First-principles data

1. Zr2FePtSb2 [I-42d], at 300 K: r2SCAN meta-GGA frequency below which heat is carried in 100 nm grains (50%) 78 cm-1, frequency below which heat is carried in 100 nm grains (90%) 178 cm-1
2. hexagonal B1 Sn3 Zr5 [P6$_{3}$/mcm]: r2SCAN meta-GGA (remark: without LO-TO splitting) highest zone-center phonon 514 cm-1
3. tetragonal YOCl, at 300 K: r2SCAN meta-GGA median free path (heat carriers) 6.6 nm, median speed (heat carriers) 3.2 km/s, median lifetime (heat carriers) 2.3 ps
4. monoclinic Mn2 O6 Pd1 [C2/m]: r2SCAN+U+rVV10 magnetic moment 0.00 μB/atom
5. tetragonal Gd2 Hf2 O5 S2 [I4/mmm], at 600 K: r2SCAN meta-GGA median speed (heat carriers along the best direction) 2.2 km/s, median lifetime (heat carriers along the best direction) 7.1 ps
6. rhombohedral Bi2 Mg1 Te4 [R-3m], holes: r2SCAN + spin-orbit coupling (remark: The undoped crystal's own electrons and holes change the coefficient by 10 μV/K or more up to 10¹⁸ per cm³ at 300 K, up to 10¹⁹ at 600 K and up to 10²⁰ at 900 K, and the second set's often at heavier doping and lower temperature too. Those values, of which some even have their sign reversed, hang on the gap, and on giving electrons and holes the same relaxation time. r2SCAN usually makes a gap too narrow. HSE06 gives these bands a gap of 0.16 eV) Seebeck coefficient at 600 K (doping 1e+18 per cm³) -58 μV/K, Seebeck coefficient at 600 K (doping 1e+19 per cm³) 134 μV/K, Seebeck coefficient at 600 K (doping 1e+20 per cm³) 140 μV/K, Seebeck coefficient at 600 K (doping 1e+21 per cm³) 95 μV/K
7. tetragonal Co1 Mg14 O16 Zn1 [P4/mmm], at 300 K: r2SCAN+U median free path (heat carriers) 190 nm, median speed (heat carriers) 5.8 km/s, median lifetime (heat carriers) 36 ps
8. triclinic Br2 Co1 O3 Sb2 [P-1]: HSE06 hybrid DFT electronic permittivity 4.46, refractive index 2.11, birefringence 0.246, reflectance below the gap 0.128, electronic polarisability 20.7 Å³ per formula unit
9. hexagonal As2 Ba1 O6 [P6$_{3}$/mcm], at 600 K: r2SCAN meta-GGA median free path (heat carriers) 13 nm, median speed (heat carriers) 3.1 km/s, median lifetime (heat carriers) 5.6 ps
10. Tb3Au3Sb4 [I-43d]: r2SCAN meta-GGA electron Frohlich coupling 0.188, electron polaron binding 2.4 meV, electron polaron mass 0.28 m_e, hole Frohlich coupling 0.347, hole polaron binding 4.4 meV, hole polaron mass 0.91 m_e
11. orthorhombic P3 Zn1 [Pmmn], at 600 K: r2SCAN meta-GGA frequency below which heat is carried (50%) 64 cm-1, frequency below which heat is carried (90%) 153 cm-1
12. tetragonal ordered AlSb$_{0.5}$As$_{0.5}$ [I-42d], electrons: HSE06 + spin-orbit coupling Seebeck coefficient at 300 K (doping 1e+18 per cm³) -473 μV/K, Seebeck coefficient at 300 K (doping 1e+19 per cm³) -278 μV/K, Seebeck coefficient at 300 K (doping 1e+20 per cm³) -109 μV/K, Seebeck coefficient at 300 K (doping 1e+21 per cm³) -31 μV/K
13. tetragonal Sn1 Te1 Zr1 [P4/nmm]: PBEsol + spin-orbit coupling electron phonon coupling lambda 0.14, three lowest branches share of lambda 18 %, superconducting temperature 0.00 K, superconducting temperature anisotropic 0.00 K, Sommerfeld coefficient with phonon enhancement 1.7 mJ/(K² mol of formula units), states of both spins at Fermi level 0.22 per eV per atom
14. Ni3Ti-type TiPt$_{3}$: r2SCAN meta-GGA rms displacement along one axis at 0 K (Ti) 0.043 Å, rms displacement along one axis at 0 K (Pt) 0.029 Å
15. LiTaF6 [R-3]: r2SCAN meta-GGA electronic permittivity 2.13, ionic permittivity 3.98, refractive index 1.46, birefringence 0.002, reflectance below the gap 0.035, electronic polarisability 6.94 Å³ per formula unit
16. monoclinic Ba2 Nb2 O7 [C2/m], holes: r2SCAN + spin-orbit coupling Seebeck coefficient at 900 K (doping 1e+18 per cm³) 822 μV/K, Seebeck coefficient at 900 K (doping 1e+19 per cm³) 624 μV/K, Seebeck coefficient at 900 K (doping 1e+20 per cm³) 426 μV/K, Seebeck coefficient at 900 K (doping 1e+21 per cm³) 230 μV/K